Calculated properties

| Compound | Symmetry | Case | Functional | Remark | Result |
|---|---|---|---|---|---|
| CuPt-ordered GaAlAs2(11-20) surface | - | 10.0 Å thick film | rSCAN | - | electron affinity 4.4 eV |
| monoclinic Mg4Zn3O7 | C2/m | - | r²SCAN | - | hole mass (harmonic mean over directions) 1.430 m_e |
| PdPtTe2S2 | - | sheet | RPBE | - | electron affinity 3.7 eV |
| hexagonal TaMoCN(11-20) surface | P-6m2 | 7.2 Å thick film | GGA-PBEsol | - | work function 3.8 eV |
| rhombohedral MgSiTe3 | R3m | - | r²SCAN | doubtful: it includes the strain energy of another functional's geometry | energy of formation -0.2 eV/atom |
| hexagonal boron nitride | P-6m2 | - | non-SCC DFTB+LJ (tight binding) | doubtful | mean electron mass 0.79 m_e |
| trigonal silicon carbide | P3m1 | B incorporated on the C sublattice (site 4 of 5), 1 out of 20 | GGA-PBEsol | - | lattice constant a 3.087 Å; lattice constant c 12.68 Å; mean distance from the doped site to its 4 nearest neighbours 1.946 Å; change in volume per atom 1.083 % |
| tetragonal Cs2PbGeI2Br4 | I4/mmm | - | GGA-PBE | - | hole mass (harmonic mean over directions) 0.065 m_e |
| GeSi3O8 | Cmmm | neutral O vacancy (site 3 of 3), 48-atom cell, from the pure elements | SevenNet-0+D3(BJ) (machine-learned potential) | - | defect formation energy 6.3 eV |
| Y2Sc3N5 | Immm | (010) surface, 7.0 Å film | GGA-PBE | - | surface energy 1.1 J/m2 |
| monoclinic SnPtS2Se2 | Pm | - | GLLB-SC | doubtful | mean electron mass 0.73 m_e |
| trigonal CdMg4ZnSe6 | P3m1 | - | LDA | - | energy of formation -1.0 eV/atom |
| orthorhombic hafnium oxide(100) surface | Pca2_1 | 10.4 Å thick film | r²SCAN | doubtful: a label or description may not fit the structure that was computed | ionization energy 7.5 eV |
| rhombohedral In3AlS6 | R3 | - | PET-OMat-S+D3(BJ) (machine-learned potential) | - | volume 21 Å³/atom |
| rhombohedral InGaAsSb | R3m | with +1.5% equibiaxial strain parallel to (0001) in the ordered crystal's frame | GGA-PBEsol | - | density of states within about 0.4 eV of the Fermi level 0.114 states/eV per atom |
| rhombohedral MgZn2O3 | R3 | Cu incorporated on the Zn sublattice (site 2 of 2), 1 out of 8 | MS2 | doubtful: it includes the strain energy of another functional's geometry | substitution energy 2.3 eV |